[r²SCAN+rVV10] hydroxylated MgO(111), with 13.1 bridging OH per nm², band of the O-H stretch of weakly hydrogen-bonded OH bonded to three Mg (3 modes per cell) at the reacting site after the step O-H* + HfCl4 → O-HfCl3* + HCl, in-plane cell area of 0.9 nm² (remark: such values missed their lab check in r2SCAN+rVV10; the product may have lower forms): harmonic vibrational frequency of the band's lowest mode = 3711 cm^-1, ω_harm (highest mode of the band) = 3723 cm^-1, band position in the harmonic approximation with the electric vector perpendicular to the surface = 3722 cm^-1, ω_harm (E ∥ surface) = 3713 cm^-1
[transition-state theory on rev-vdW-DF2//r²SCAN+rVV10 (no better than guessing on published processes)] bare Co(0001) vs. a-HfO2 (6.7 OH/nm²), initial uptake of tetrakis(dimethylamido)hafnium after the inhibitor (dimethylamino)trimethylsilane (100 Pa; a layer with a one-molecule gap in each cell wherever it stays), partial pressure of the precursor: 10 Pa (remark: this method missed its lab check on sticking probabilities; first steps on ideal surfaces, not a film's selectivity; one patch of a glass that a learned potential made; the limits are for a further step that takes 1 s or no time; this approach missed its lab check on selectivity; uptake on Co(0001) may be too high; uptake on HfO2 is rough): lower bound on the base-10 logarithm of the uptake rate on Co(0001) relative to HfO2 at 150 °C = -2.1, upper bound for the uptake rate on Co(0001) relative to that on HfO2, as log10, at 150 °C = 3.1
[HSE06] near-interfacial V_O defect with one N atom added, a-SiO2 on a-InGaZnO4, a-InGaZnO4 side of interface 1, d = 3.3 Å (remark: one site in one model; a metastable level; the glass itself may hold the carrier; includes a wider rearrangement of the stack; its depth differs with its charge; this method missed its lab check): (+1/0) charge transition level above the VBM of amorphous InGaZnO4 = 2.53 eV
[PBEsol (partly with r²SCAN force constants) + T-matrix and Boltzmann transport] rhombohedral ZnInGaO4 (indium gallium zinc oxide) [R3m, no. 160], sodium replacing indium (Na_{In}), ordered structure, -2 charge state, defect concentration 1×10²⁰ cm⁻³, electron-phonon scattering neglected (remark: the same calculation in r2SCAN missed its lab check on dopants that give free carriers; the defect's scattering is probably a little low; the change in the bonds probably reaches beyond the atoms calculated; the real, disordered material conducts heat much less well): phonon thermal conductivity normal to the c-axis at room temperature = 21.4 W/(m K), κL ∥ c at room temperature = 16.7 W/(m K)
[r²SCAN-D4//ωB97X-D3(BJ)] gas-phase dissociation CuF(vtms) → CuF + SiMe3(vinyl), vtms: vinyltrimethylsilane (remark: not checked against measurements): dissociation energy at 0 K = 2.43 eV
[CCSD(T)//PBE0-D3(BJ)] gas-phase reaction Ge(GeH3)Cl3 → GeCl3 + GeH3: bond dissociation enthalpy at 298 K = 288.9 kJ/mol
[PBEsol on HSE06 geometries] beta-silicon carbide, nitrogen-vacancy pair (N_{C}–Va_{C}), 3C polytype, charge 0, spin 1/2, about Cs symmetry, nucleus: Si with 3 C at 1.87 to 1.92 Å and 1 Si at 2.64 Å, with the most spin, mean of 2 alike: Voronoi atomic spin population ρ = 0.158 electrons
[r2SCAN] B-doped SiGe (F-43m, 6.25% of Si sites substituted, 1.5×10²¹ cm⁻³), chemically ordered alloy, periodic neutral impurities, r2SCAN lattice of the undoped host, spin-orbit coupling neglected (remark: the same calculation in HSE06 missed its lab check): theoretical band gap change of the undoped host at the same hole concentration in a jellium background = 0.032 eV, optical effective mass m*_opt of the dopant-free host with as many holes and a uniform neutralizing background = 0.349 m_e, bare plasma frequency ωp of the pristine host at equal hole density in a uniform neutralising background = 2.41 eV
[r2SCAN] amorphous In-Ga-Zn-O (In:Ga:Zn = 2:1:1), O atom (bonded to 3 In and 1 Zn; 3.44 Å from the defect) at an O vacancy (charge 0; the missing O was bonded to 2 In, 1 Ga and 1 Zn; nearest metals Zn at 1.4 Å, In at 2.3 Å, In at 2.4 Å, Ga at 2.4 Å and Zn at 3.5 Å) (remark: not checked against measurements; a learned potential made the glass; it may ionize in a larger cell; with the core hole its sign may differ): initial-state oxygen 1s core-electron binding energy minus its mean value in the film without defects = 0.09 eV, defect-induced initial-state shift in the O 1s binding energy of the same atom = 0.17 eV
[r²SCAN+rVV10] hydroxylated monoclinic ZrO2(-111), with 4.5 bridging OH per nm², reaction C2H3O2* + H2O → AcOH + OH* at a full inhibitor layer of acetic acid (bound by AcOH + OH* → C2H3O2* + H2O; 4.5 per nm²), 1.33 nm² cell (remark: the saddle may be that of another motion): ΔE_ZPE of the transition state with respect to the isolated reactants = 0.10 eV
[r²SCAN+rVV10] NO adsorbed on hydroxylated α-Al2O3(0001), with 15.3 bridging OH per nm², coverage 0.73 per nm², intact: Bader net charge on the adsorbed molecule or its fragments = -0.07 e, adsorbate-induced shift of the vacuum level = 0.13 eV, absolute net spin population of the adsorbate from Hirshfeld analysis = 0.97 μ_B
[r²SCAN-D4//ωB97X-D3(BJ)] electron-induced heterolytic cleavage As(O)H2 → AsH2⁺ + O⁻ in the gas phase (remark: not checked against measurements): 0 K thermochemical threshold energy = 11.66 eV
[RPBE on rescaled r²SCAN geometries] cubic Al3Sc (scandium trialuminide) [Pm-3m, no. 221], interstitial chlorine (Cl_{i}), additional low-energy Cl_i geometry, neighbours Al ×3 and Sc ×1, nearest pristine-lattice Al site at 1.67 Å (remark: not checked against measurements): relative energy (above r2SCAN's most stable site, which has Cl next to 4 Al and 2 Sc, host Al displaced off the lattice sites; without zero-point energy) = 0.04 eV
[ωB97X-D3(BJ)] gaseous OsS2⁻, doublet, anion of: osmium disulfide: r(Os-S) (center to ligand) = 2.095 Å, S–Os–S valence angle = 151 °
[r²SCAN+rVV10] R-type 2L-MoSe2 in a sliding-induced stacking transition from AbA BcB to AbA CaC, out-of-plane pressure of 4 GPa, stacking labeled bottom to top, anions in uppercase (remark: not checked against measurements): EDW (shear wall, FK model) = 1.381 eV/nm, FK-model line energy of a tensile stacking boundary = 2.228 eV/nm, tensile domain wall thickness in the FK model = 4.08 nm
[ωB97X-D3(BJ)] TS for the abstraction SiF4 + SiH3 → SiF3 + SiH3F in the gas phase, on the doublet potential energy surface: magnitude of ν_imag = 225 cm^-1, Si···Si separation in the additional bonding interaction between the two reactants = 2.54 Å, Mayer bond order of the additional Si–Si bond between the two reactants = 0.54, overall charge on the first reactant's atoms by Hirshfeld (stockholder) partitioning = -0.16 e, net spin population on the first reactant fragment = 0.60